Crystal  Symmetry  Case  Method  Remark  Result
2H-AlN  -  Pt dopant on an Al site (PtAl), charge state -3, off-center Pt, phonon-carrier scattering neglected, directionally averaged  HSE06 (partly with r2SCAN force constants) + T-matrix and Boltzmann transport  the same calculation in r2SCAN missed its lab check on dopants that give free carriers; the defect's scattering is probably a little low  κL at 300 K with 1 × 10¹⁷ defects/cm³ 335 W/mK; lattice thermal conductivity (LTC) with 1 × 10^18 defects/cm^3 at T = 300 K 307 W/mK; kL (300 K, defect conc. 1e19 cm⁻³) 216 W/mK; lattice thermal conductivity κL (300 K, 1e20 defects/cm³) 78.0 W/mK
gas-phase dissociative electron attachment e⁻ + IrCp(CO)(CNMe) → Ir(CO)(CNMe)⁻ + Cp  -  CNMe: methyl isocyanide  r2SCAN-D4//ωB97X-D3(BJ)  not checked against measurements  thermodynamic threshold energy at 0 K 2.06 eV
CuAl2  I4/mcm  W diffusing by the vacancy mechanism, Al sublattice, paired with V_Al, rich limits at the elemental references or the onset of spontaneous vacancy formation, other compounds not considered  r²SCAN  this method missed its lab check; diffusion in real samples may be far faster  activation energy for diffusion including vacancy formation in the copper-rich limit 2.14 eV; activation energy for diffusion including vacancy formation in the aluminum-rich limit 2.38 eV
gas-phase ion-pair formation e⁻ + Ir(Me-amd)(C2H4) → Ir(C2H4)⁺ + Me-amd⁻ + e⁻  -  Me-amd: N,N'-dimethylacetamidinato  PBE0-D3(BJ)//ωB97X-D3(BJ)  not checked against measurements  thermodynamic threshold energy at 0 K 9.51 eV
amorphous InGaZnO4 with a low mass density of 5.24 g cm⁻³  -  Zn atom (neighbours O at 1.88, 1.88 and 2.07 Å; H at 1.64 Å; nearest metal Zn at 2.78 Å; 1.64 Å from the defect) at an O vacancy holding two H (charge +1; as two H on metals; the missing O was bonded to 2 Ga and 2 Zn; nearest metals Ga at 1.8 Å, Zn at 2.1 Å, Ga at 2.7 Å, Zn at 3.0 Å and Zn at 3.6 Å)  r²SCAN  a learned potential made the glass; the structure isn't a minimum in HSE06; the isotropic part lacks core polarization; this form is never the stable one in HSE06  Fermi contact term a_iso for ⁶⁷Zn -50.9 MHz; ⁶⁷Zn hyperfine principal value (smallest in magnitude) -22.0 MHz; ⁶⁷Zn hyperfine tensor eigenvalue of second-largest magnitude -55.5 MHz; largest-magnitude principal component of the zinc-67 hyperfine interaction -75.1 MHz
bare W(110)  -  reaction C6H13S* + H2O → HexSH + OH* at a full inhibitor layer of hexanethiol (bound by HexSH → C6H13S* + ½ H2; 6.1 per nm²), 1.48 nm² cell  r2SCAN+rVV10  an unconfirmed saddle; the reference surface relaxed to a lower form; the saddle may be that of another motion  H–S separation at the saddle point for the bond that forms 1.38 Å; dTS(O–H) of the bond cleaved in the reaction 1.62 Å; smallest of the 3 scissile sulfur–tungsten bond distances at the transition state 2.42 Å; longest of the 3 scissile S–W bond lengths in the TS geometry 3.16 Å; TS imaginary frequency (lower bound) 69 cm⁻¹
single H trapped at an O vacancy in amorphous Ga–Zn–O with an Ga:Zn cation ratio of 1:1  -  Ga–H–Ga bridge in charge state -1, bonds of 1.59 and 1.86 Å, min. H···O separation 2.41 Å  r²SCAN  a learned potential made the glass; this method's wavenumbers just missed their lab check  highest H vibrational frequency in the harmonic approximation 1866 cm⁻¹; Bader charge on H -0.46 e
CaPdSn2  Cmcm  r²SCAN geometry, a < c < b setting  LAK + Boltzmann transport with a constant mean free path  the same calculation in r2SCAN missed its lab check  apparent Hall density at T = 295 K based on the magnitude of the average RH 3.48 ×10²² cm⁻³; carrier Hall mobility normalised to a mean free path of 1 nm at 295 K 0.977 cm² V⁻¹ s⁻¹
amorphous In-Ga oxide (In:Ga = 2:1)  -  O atom (neighbours In at 2.14 Å (which has 7 O), In at 2.15 Å (5 O), In at 2.21 Å (6 O), In at 2.41 Å (6 O); 2.91 Å from the defect) at an O vacancy holding two H (charge 0; as two H on metals; the missing O was bonded to 4 In; nearest metals In at 2.1 Å, In at 2.2 Å, In at 2.6 Å, In at 2.6 Å and In at 3.5 Å)  r²SCAN  such values missed their lab check; a learned potential made the glass  ¹⁷O QCC (C_Q) 3.89 MHz; quadrupole asymmetry parameter η 0.34
bare Si(100), with buckled dimers (p(2×2))  -  C atom (in CH3; bonded to 3 H, and to Si of the surface) of reacted AlMe2Cl (split into CH3AlCl (on Si) and CH3 (on Si)), coverage 0.85 per nm²  HSE06 ΔSCF on r2SCAN+rVV10 geometries  not checked against measurements; other products may be lower  C 1s XPS chemical shift vs. gas-phase Al(CH3)2Cl (its C bonded to 3 H and Al) -1.23 eV
electron-impact fragmentation of CrCl3 gas into the cation CrCl2⁺ and the atomic anion Cl⁻  -  -  ωB97M-V//ωB97X-D3(BJ)  not checked against measurements  thermodynamic threshold energy at 0 K 9.05 eV
CoSi  P213  -  RPBE + defect scattering theory  not checked against measurements; only the initial slope, as a whole at.% may add far less  Δρ0 per at.% excess Si, Co-vacancy-compensated, dilute limit 254 uOhm cm
Al0.75Sc0.25N in the sodium chloride structure with Ca occupying 6.25% of the cation positions and 2.08% of the N positions left vacant to balance the charge  -  fully relaxed, single Al33Sc12Ca3N47 SQS  r²SCAN  the same calculation in r2SCAN+rVV10 missed its lab check  energy difference from the wurtzite phase, E − E_wurtzite 187.1 meV per formula unit
the gas-phase dissociative electron attachment e⁻ + NiPr → CH3CHN⁻ + CH3  -  parent molecule: isopropylnitrene  r2SCAN-D4//ωB97X-D3(BJ)  not checked against measurements  thermodynamic threshold energy at 0 K 0.23 eV
clean germanium (001) surface with a 2×1 reconstruction  -  reaction Sb (adatom) + Ge (top layer) → Sb (top layer) + Ge (adatom) (incorporation of an adatom), surface cell area 2.56 nm²  r2SCAN+rVV10  not checked against measurements  energy change on incorporation (negative if favorable) -0.26 eV
cubic NiP2  -  -  RPBE//rev-vdW-DF2  not checked against measurements  ΔHf (from solid Ni and black phosphorus) -0.37 eV/atom